Calculated properties

Zr substituting for Mo in β-MoSi2 (space group P6222) (1 in 9) was studied in r2SCAN, where its ΔE_sub equals 0.32 eV.
Within PBEsol, a neutral Al vacancy (6-fold site) in AgAl5S8 (space group F-43m) (28-atom supercell, elemental reference states) (remark: doubtful: it includes the strain energy of another functional's geometry) is found to have an E_form of 5.23 eV.
Within r2SCAN, Nb3BC (space group Pmc21) is found to have a mean atomic volume of 12.2 Å³ per atom.
A Mg substitutional on Li in LiOH (lithium hydroxide) (space group P4/nmm) (sublattice concentration 1/16) was studied in vdW-DF-cx (remark: doubtful: it includes the strain energy of another functional's geometry), where its ΔE_sub equals 1.45 eV.
Within PBEsol, a (1 0 0)-oriented K2Au3 surface (space group Immm) (d_slab = 7.3 Å) is found to have a vacuum work function of 3.20 eV.
The (11-20) surface of In2GaTe2Se (space group P3m1) (6.3 Å film) was studied in PBEsol, where its γ_surf equals 0.38 J/m².
a (1 1 1)-oriented AuCu3-type YSn3 surface (space group Pm-3m) (d_slab = 5.4 Å) was studied in PBEsol, where its γ_surf equals 0.64 J/m².
Within rigid-ion Morse (force field), the (0001) facet of geikielite (magnesium titanate) (d_slab = 4.6 Å) (remark: doubtful) is found to have a γ_surf of 1.05 J/m².
a (0 1 0)-oriented PbSi2Ge3 surface (space group Imm2) (d_slab = 18.4 Å) was studied in PBEsol, where its γ_surf equals 1.05 J/m².
Within PW91, As substituting for Se (site 2 of 2) in SnSSe (space group C2) (1 in 8) is found to have a net spin magnetisation per cell of 0.945 μB and a maximum local spin moment of 0.183 μB.
The (100) surface of KNi2Se2 (space group I4/mmm) (7.7 Å film) was studied in r2SCAN, where its vacuum work function equals 3.93 eV.
a (11-20)-oriented Al2GaP2As surface (space group P3m1) (d_slab = 5.9 Å) was studied in r2SCAN (remark: doubtful: it includes the strain energy of another functional's geometry), where its γ_surf equals 0.98 J/m².
Within WC, a (0 1 0)-oriented orthorhombic lead chloride surface (d_slab = 9.0 Å) is found to have a conduction band minimum below the vacuum level of 3.66 eV.
Hf4TiCrC2N4 (space group Amm2) was studied in PBEsol, where its calculated band gap Eg equals 0.00 eV.
The (100) surface of NbWMo (space group Fmm2) (6.3 Å film) was studied in PBE, where its vacuum work function equals 3.39 eV.
Within PBEsol, Cs2HfS3 (space group P21/m) is found to have a bulk modulus of 34 GPa.
Within SevenNet-l3i5 (machine-learned potential), a neutral P vacancy (site 3 of 4) in InAl2P3 (space group Pmm2) (24-atom cell, from the pure elements) is found to have an E_form of 3.32 eV.
Within LDA, a Cd substitutional on In in MgIn2TiN4 (space group P-6m2) (sublattice concentration 1/8) (remark: doubtful) is found to have a net spin magnetisation per cell of 0.000 μB and a maximum local spin moment of 0.000 μB.
Within PBEsol, a (1 1 0)-oriented CoRu surface (space group P4/mmm) (d_slab = 7.2 Å) (remark: doubtful) is found to have a maximum local spin moment of 0.952 μB.
a (0 0 1)-oriented InGaS3 surface (space group C2/m) (d_slab = 7.0 Å) was studied in LDA (remark: doubtful: it includes the strain energy of another functional's geometry), where its γ_surf equals 0.65 J/m².
Within vdW-DF-cx, a (100)-oriented film of VReSi4 (approximately 8 Å in thickness, {001}-oriented in the parent tetragonal frame, germanium in place of the outermost silicon) is found to have a vacuum work function of 4.42 eV.
a (0 1 0)-oriented ZrTi2N3 surface (space group Immm) (d_slab = 8.8 Å) was studied in PBE, where its calculated band gap Eg equals 0.00 eV.
Within r2SCAN+D3(BJ), Hf2TiSe6 (space group C2/m) is found to have a mean interlayer spacing ⟨d⟩ of 6.148 angstrom.
Within r2SCAN, the (11-20) surface of Sn2SSe (space group R-3m) (6.3 Å film) is found to have a vacuum work function of 4.15 eV.